Computed values

vdW-DF2 predicts that P₂STe₂ (#166) has a hole eff. mass (directional harmonic avg.) of 0.380 mₑ, a Hill shear modulus of 16.35 GPa, a Hill-averaged Young's modulus of 41.02 GPa, an elastic stiffness coefficient c11 of 88.43 GPa, an elastic stiffness coefficient c12 of 17.50 GPa and an elastic stiffness coefficient c13 of 11.94 GPa.

rVV10 gives Cd3Sb2S4Te2 (R-3m) a hole eff. mass (directional harmonic avg.) of 0.592 mₑ, a Hill shear modulus of 21.91 GPa, a Hill-averaged Young's modulus of 56.75 GPa, an elastic stiffness coefficient c11 of 90.40 GPa and an elastic stiffness coefficient c12 of 35.37 GPa.

r²SCAN+D3(BJ) gives Al₂GaGe₃P₃S₃ (#157) a hole eff. mass (directional harmonic avg.) of 0.429 mₑ, a highest Γ-point phonon frequency of the simulation cell of 441.5 cm-1 and a ΔE_mix vs. P3m1 AlPGeS and P3m1 GaPGeS of -3.030 meV per atom.

r2SCAN gives Al₅AsGaP₅ (#8) a hole eff. mass (directional harmonic avg.) of 0.363 mₑ.

r2SCAN gives BaBiFMg (#129) (remark: doubtful) a hole eff. mass (directional harmonic avg.) of 0.394 mₑ.

r2SCAN predicts that ordered In₀.₈Al₀.₂Sb (#119) has a hole eff. mass (directional harmonic avg.) of 0.064 mₑ.

r²SCAN+D3(BJ) gives AlInLi₂S₂Se₂ (#5) a hole eff. mass (directional harmonic avg.) of 0.621 mₑ, a highest Γ-point phonon frequency of the simulation cell of 434.1 cm-1 and a ΔE_mix vs. I4̄ Li₂InAlSe₄ and I4̄ Li₂InAlS₄ of 4.096 meV per atom.

HSE12s predicts that Ag₂GeHgS₃Se (#8) (remark: doubtful) has a hole eff. mass (directional harmonic avg.) of 0.374 mₑ.